compound	symmetry	case	theory	result
Pd5Zn2As	#55	-	r²SCAN	enthalpy of formation -0.5 eV/atom
Sc5P4Se	I4/m	-	r²SCAN	bulk modulus B0 101 GPa
AgCd2AlTe4	#121	-	the study of doping limits (r²SCAN+rVV10, against HSE06's band edges)	n-type doping limit below the conduction band minimum 0.66 eV; Fermi-level limit for hole doping, measured upward from the top of the valence band 0.37 eV; min(n-type doping limit below CBM, p-type doping limit above VBM) 0.37 eV
Cu3In	#194	-	r²SCAN	D_calc 9.16 g/cm3; ΔE vs. competing phases 21 meV per atom; cohesion energy 3.53 eV/atom; electronic density of states at the Fermi level N(EF) 0.32 per eV per atom
Nb5In2	#139	-	r²SCAN+rVV10	bulk modulus B0 150 GPa
CsTeSe3	#14	(10-2) surface	r²SCAN+rVV10	ionisation energy 3.5 eV
MgAgZn	#63	-	r²SCAN	magnetic moment 0.0 μ_B/atom
Y4TeS2	#63	(001) surface	r²SCAN+rVV10	work function Φ 3.1 eV